Computed values

* gas-phase reaction AlF3(NH3) → AlF3 + NH3: PBE0-D3(BJ) interatomic distance from aluminum to the nitrogen atom of the leaving ligand in the reactant 1.994 angstrom, total WMBO to the leaving ligand 0.40, reciprocal of the compliance constant of the bond that breaks 150 N/m, net Bader charge on the leaving group in the reactant 0.06 e, vertical bond dissociation energy, electronic energy only 206 kJ mol⁻¹
* the gas-phase reaction AlMeCl2(NMe3) → AlMeCl2 + NMe3: PBE0-D3(BJ) interatomic distance from aluminum to the nitrogen atom of the leaving ligand in the reactant 2.033 angstrom, total WMBO to the leaving ligand 0.40, reciprocal of the compliance constant of the bond that breaks 128 N/m, net Bader charge on the leaving group in the reactant 0.02 e, vertical bond dissociation energy, electronic energy only 206 kJ mol⁻¹